First-principles data

At the r2SCAN on r2SCAN+rVV10 geometries level, one Ne atom in carbon-doped oxide (SiCOH) with one CH3 per Si (amorphous Si22C22O33H66 model) (at one cell's bottleneck, centred 1.87 Å from the nearest atom of the undisturbed glass, closest contact Ne to H 2.29 Å) (remark: not checked against measurements; the glass is a bond-switching model; the gas only turns or shifts at the saddle) shows a gas permeation barrier, taken as the maximum insertion energy along the easiest path through the glass with respect to the free gas of 0.10 eV and a percolation barrier for diffusion through the glass, measured from the deepest site of 0.16 eV.
At the ωB97M-V//ωB97X-D3(BJ) level, the gas-phase dissociative ionization e⁻ + Mo(PMe3) → Mo + PMe3⁺ + 2 e⁻ (remark: not checked against measurements; a ground state's spin is unsure) shows a thermodynamic threshold (T = 0 K) of 8.18 eV.
According to rev-vdW-DF2, the decomposition of adsorbed SiHOC(CF3)(CHC(CF3)(O)) to adsorbed hfac and SiH on Ru(0001) (hfac: hexafluoroacetylacetonate) (remark: not checked against measurements) has a reaction energy at infinite separation of the adsorbed species of -0.12 eV.
According to r2SCAN+rVV10, HF adsorbed on the clean p(2×2) Si0.5Ge0.5(100) surface with buckled dimers (coverage 0.82 per nm², intact) (remark: one random arrangement of the alloy) has a total Bader charge summed over the adsorbate atoms, net of nuclear charge of -0.06 e and a shift in the local vacuum level above the surface upon adsorption of -0.03 eV.
According to rev-vdW-DF2//r2SCAN+rVV10, the reaction Ga(OiPr)* + 2 F* → Ga vacancy + GaF2(OiPr)(g) at a top Ga atom (originally bonded to 3 F and 2 O) on fluorinated β-Ga2O3(010), with 11.6 F per nm² (1.37 nm² cell) (remark: not checked against measurements; the surface is metastable, as it has a lower form) has a desorption energy of the volatile etch product of 4.57 eV.
At the LDA level, SnS-structured monolayer GeSe (at -2% strain along the zigzag axis with the other axis held, in a form with the polar displacement turned along the zigzag axis, on the polar form's lattice) (remark: not checked against measurements) shows an energy referenced to the polar state of 24.99 meV per 4-atom cell.
According to RPBE ΔSCF on r2SCAN+rVV10 geometries, a Si atom (in C3H9Si; bonded to 3 C, and to Ta of the surface) of reacted SiMe3(NHSiMe3) (split into C3H10NSi (on Ta) and C3H9Si (on Ta)) on structurally distorted (100)-oriented cubic TaN with a bare surface (coverage 0.65 per nm²) (remark: its lab check passed, but had no case like this; the thin slab distorts; the surface is metastable, as it has a lower form; the slab is probably too thin, so it may be 0.4 eV off; other products may be lower) has a Si 2p3/2 core-level binding energy (CLBE, Fermi-level reference, aligned to one measured peak) of 99.68 eV.
According to LDA, silver niobium oxide [#14] (remark: this method missed its lab check) has a calculated bandgap energy of 1.45 eV. In the lab, AgNbO3 (phase not stated) shows a band gap of 2.86 eV.
At the rev-vdW-DF2 level, NiSi2(111)-Si surface carrying an atomic Ni adlayer (1.15 nm² cell) (remark: not checked against measurements; the surface itself rearranges; lies above a mixture of thinner and denser layers in rev-vdW-DF2) shows a mean formation energy per adsorbate under Ni-rich conditions (μ_Ni of the bulk solid) at 7.8 nm⁻² of -0.22 eV and a mean formation energy per adsorbate under Ni-rich conditions (μ_Ni of the bulk solid) at 10.4 nm⁻² of -0.26 eV.
According to transition-state theory on optB88-vdW//r2SCAN+rVV10, the reaction Mo(MeCp)(CO)2(NO) → O* + C8H7MoNO2* (Mo(MeCp)(CO)2(NO) = dicarbonyl(methylcyclopentadienyl)(nitrosyl)molybdenum) at a full inhibitor layer of butanethiol (bound by BuSH → C4H9* + S* + ½ H2; 2.7 per nm²) on W(110) (clean surface) (1.48 nm² cell, gas at 10 Pa) (remark: not checked against measurements; from a constrained structure, not a true saddle; its electronic state is in doubt; the inhibitors move aside, over an unknown barrier; the top may be a constrained point on the way into the layer; with estimated vibrations) has a log10 of the net turnover frequency in s⁻¹ at 150 °C, neglecting competing reactions of -1.6, a log10 of the net turnover frequency in s⁻¹ at 250 °C, neglecting competing reactions of -1.7 and a log10 of the net turnover frequency in s⁻¹ at 350 °C, neglecting competing reactions of -1.7.
According to r2SCAN ΔSCF on r2SCAN+rVV10 geometries, a C atom (in C10H14IrO4; bonded to H and 2 C; one of 2 alike) of the adsorbed product of the step N-H* + Ir(acac)3 → N-Ir(acac)2* + Hacac on β-Si3N4(0001) surface with 6.0 NH2 and 6.0 NH groups per nm² (coverage 0.67 per nm²) (remark: not checked against measurements; the product may have lower forms; less sure, as electrons probably drifted into a level that the hole pulls down) has a core-level C 1s binding-energy shift (relative to C bonded to H and 2 C in gaseous Ir(acac)3) of -0.71 eV and a final-state (screening) part of the C 1s shift (relative to C bonded to H and 2 C in gaseous Ir(acac)3) of -0.79 eV.
At the transition-state theory on r2SCAN-D4//PBE0-D3(BJ) with Lindemann falloff level, the gas-phase reaction cyclo[C(CH3)(SiI3)CHCHCHCH] → cyclo[C(CH2)CHCHCHCH] + SiHI3 (remark: the same calculation in ωB97M-V missed its lab check on main-group rates) shows a log10(k/s⁻¹) at 300 °C and 100 Pa N2 of -13.8.
According to PBE0-D3(BJ) on r2SCAN+rVV10 geometries, the reaction Si-N + HF → Si-F + H-N of one molecule with one Si-N bond in silicon-rich hydrogenated amorphous silicon nitride (SiN:H) with 13% H (modelled as Si52N56H16) (at one 1.71 Å bond picked as typical, with the attacked Si bonded to 1 H and 3 N, and the leaving N to 3 Si at angles of 115° and 118° to the bond) (remark: the glass is a bond-switching model; the attacked bond doesn't fully break) has a calculated Eg(Γ) at the transition state of 4.07 eV and a calculated cell bandgap at the Γ point after the reaction of 4.07 eV.
According to r2SCAN ΔSCF on r2SCAN+rVV10 geometries, a Cl atom (in Cl3Hf; bonded to Hf) of the adsorbed product of the step HfCl4 → HfCl3* + Cl* on bare hexagonal La2O3(0001) (coverage 0.83 per nm²) (remark: its lab check passed, but had no case like this; the product may have lower forms; a little less sure, as it converged slowly) has a Cl 2p3/2 binding energy (referenced to the vacuum level of the adsorbate-free surface, calibrated to one measured line) of 202.72 eV.
At the ωB97X-D3(BJ) level, gaseous AlCl2Br⁻ (doublet, anion of: bromodichloroaluminium) shows a Hirshfeld charge on Al of 0.09 e, a Hirshfeld charge q(Cl) per atom of -0.36 e, a Hirshfeld charge on Br of -0.37 e, a net Hirshfeld spin population at the Al site of 0.75, a Hirshfeld spin population ρ_spin of each Cl of 0.08 and a net Hirshfeld spin population at the Br site of 0.09.
According to TASK on r2SCAN geometries, the (110) antiphase boundary in boron nitride [#216] (after sliding sideways from the ideal structure, repeated every 30 Å) (remark: not checked against measurements) has a calculated band-gap shrinkage of 1.516 eV, a valence band maximum relative to that of the perfect crystal of 1.438 eV and a conduction band minimum relative to that of the pristine bulk of -0.077 eV.
At the rev-vdW-DF2 level, subsurface nitrogen occupying an interstitial position in Mo(110) (1.8 N atoms/nm², most stable site 2.15 to 4.3 Å deep) shows a height of the nitrogen atom over the uppermost atoms of the pristine surface of -3.20 Å, a d_min(N–Mo) of 1.96 Å and a net Bader charge of N of -1.45 e.
According to PBE0-D3(BJ)//ωB97X-D3(BJ), F⁻ production by DEA to gas-phase RuF3(OH) with RuF2(OH) as the neutral fragment (remark: not checked against measurements; a ground state's spin is unsure) has a thermodynamic threshold (T = 0 K) of 0.25 eV.
According to LDA, polar orthorhombic (Pca21) HfO2 with Gd on 12.5% of the cation sites and Nb on 12.5% of the cation sites (stress-free, one quasi-random Hf24Gd4Nb4O64 cell) (remark: not checked against measurements) has an orientationally averaged ε∞ of 5.37.
At the LC-ωPBE-D3(BJ)/SMD//B3LYP-D4 level, aqueous Si–Si oxidation with HO2⁻ as the oxidant at the SiF2-Si edge unit of a Si(100) cluster model (ten-atom Si cage, dangling bonds saturated with hydrogen) (3 further explicit waters, etchant at 1 mol/L, multistep oxidation) (remark: this method missed its lab check; the change with temperature is unreliable; rough, as its top isn't a saddle) shows a log10 of the reaction rate per bond in 1/s from the Eyring equation at 80 °C with 1 M etchant of 6.5.
According to PBEsol on r2SCAN+rVV10 geometries, rutile TiO2 with 1 Ti replaced by Er and 1 interstitial hydrogen in a supercell of 8 formula units (lowest arrangement found, stress-free, space group P1, the ideal rutile cell's axes a ≤ b) (remark: not checked against measurements) has an average Born effective charge of O along the a axis of -2.79 e, a mean Born charge of oxygen in the b direction of -2.83 e, an avg. O Born effective charge (BEC, cc component) of -3.28 e, an average Born effective charge of H along the a axis of 0.85 e, a mean Born charge of hydrogen in the b direction of 0.46 e and an avg. H Born effective charge (BEC, cc component) of 0.36 e.
At the HSE06 on r2SCAN+rVV10 geometries level, the antipolar Pbca phase of ZrO2 with Sc substituted on 6.25% of the cation sites and 1.56% of the O sites vacant for charge compensation (clamped to the polar phase's (111) plane at +1% biaxial strain, in its own lowest orientation, one quasi-random Zr30Sc2O63 cell) (remark: not checked against measurements) shows a calculated bandgap energy (counting any defect levels) of 5.04 eV.
At the HSE06 level, self-trapped holes (a peroxide at charge +2) in amorphous In-Ga-Zn oxide (In:Ga:Zn = 1:2:1) (on atoms within a few Å of an O site at the top of the valence band, originally bonded to Zn at 1.89 Å, Zn at 1.92 Å, Zn at 1.94 Å) (remark: a learned potential made the glass; not checked against measurements, and a related check on crystals missed; a single hole may be bound too weakly; one site in one model; includes a lasting rearrangement of the glass) shows a (+/2+) defect level below the bottom of the conduction band of 1.46 eV and a (+/2+) defect level above the top of the valence band of 1.36 eV.
According to RPBE at r2SCAN's lattice, a vacancy of Si next to interstitial H in diamond cubic Si [Fd-3m] (charge -1, C3v symmetry, local vibrational mode: the 2nd highest of 2, a bend or wag of H across its bond to Si, 2-fold degenerate) (remark: the ground state's spin is unsure) has a harmonic vibrational frequency (64-site supercell, single k-point) of 516 1/cm.
At the PBEsol ΔSCF on r2SCAN+rVV10 geometries level, an F atom (in CHF2; bonded to C; one of 2 alike) of reacted CF2 (turned into CHF2 (with H from the slab, on C)) on SiO2 (amorphous, Si-CH3 coverage 4.1 nm⁻²) (coverage 0.69 per nm²) (remark: not checked against measurements; one small patch, and a learned potential made the glass; other products may be lower) shows a ΔBE(F 1s) vs. F bonded to C in CF2(g) of -3.67 eV.
At the HSE06 on r2SCAN+rVV10 geometries level, a free-standing (110) slab of monoclinic (P21/c) Hf0.5Zr0.5O2 with 8 cation layers (Hf and Zr in alternate planes, with 1 × (O replaced by NH) on each face per 38 Å² cell) (remark: not checked against measurements; sensitive to the arrangement of H; the k-mesh can miss a band edge) shows a χ (from bulk CBM, face with higher E_vac) of 1.12 eV and an E_vac − E_CBM(bulk) at the face with the lower vacuum level of 1.08 eV.
According to PBEsol (partly with r2SCAN force constants) + T-matrix and Boltzmann transport, hydrogen at an interstitial site (H_i) in magnesia [#225] (charge -1, no free-carrier scattering, 1e20 defects/cm³) (remark: the same calculation in r2SCAN missed its lab check on dopants that give free carriers; the defect's scattering is probably a little low) has a suppression of the phonon thermal conductivity at 300 K of 25 % and a defect contribution to the thermal resistivity at 300 K of 6.0 m K/kW.
According to CCSD(T)//ωB97X-D3(BJ), the gas-phase ion-pair formation e⁻ + MoCp(NH2) → Mo(NH2)⁺ + Cp⁻ + e⁻ (remark: not checked against measurements) has a thermodynamic threshold (T = 0 K) of 8.95 eV.
At the DD-r2SCAN level, C on Al's site in wurtzite AlN [P63mc] (in its lowest form at each charge) (remark: not checked against measurements) shows a minimum eigenvalue of the elastic dipole tensor P(q = -1), electron chemical potential at the VBM (positive for a defect that expands the host) of -16.2 eV, a median eigenvalue of Pij for q = -1 and EF = Ev (positive = lattice expansion) of -10.4 eV and a largest principal value of the elastic dipole tensor in charge state -1 with the Fermi level at the VBM (positive for lattice expansion) of 6.9 eV.
According to r2SCAN, a regular O site near the interface of a-Al2O3 deposited on bixbyite In2O3(001) (0.0 Å into the amorphous Al2O3 from interface 2, total charge +1, reaction: O-H → H on another O, sought towards the channel's middle) (remark: one path at one site in one model; not checked against measurements) has a forward reaction barrier of 0.11 eV.
According to HSE06, the hydrogen-hydrogen pair (H_i–H_i) in monoclinic zirconium oxide [#14] (charge -1, spin 1/2, about C1 symmetry, nucleus: Zr with 7 O at 2.05 to 2.28 Å, 5.72 Å from the atom with the most spin) (remark: hardly checked against measurements for such a metal; this charge is never the stable one; much of the isotropic part may be the PAW potential's error; the isotropic part is numerically unsure by about 3 MHz; the orbital term is left out, and may be large; the isotropic part lacks core polarization) has a ⁹¹Zr hyperfine interaction tensor eigenvalue closest to zero of -5.09 MHz, a ⁹¹Zr principal hyperfine coupling constant of intermediate magnitude of -5.87 MHz and an A(⁹¹Zr) principal value (largest in magnitude) of -6.19 MHz.
At the r2SCAN+rVV10 level, Mn_Al at the 180° (10-10) domain wall in wurtzite AlN (the zigzag inversion boundary IDB*, charge -1, one defect per 93 Å² of wall, wall moving held flat) (remark: not checked against measurements; uncorrected for its images' field, which can attract the wall) shows an energy barrier for the domain wall to step through the defect in the easier direction of 3.046 eV, an energy barrier for the domain wall to step through the defect in the harder direction of 3.279 eV, an overall migration barrier of the domain wall past the defect in the easier direction of 3.280 eV and an overall DW propagation barrier across the defect site (harder direction) of 3.280 eV.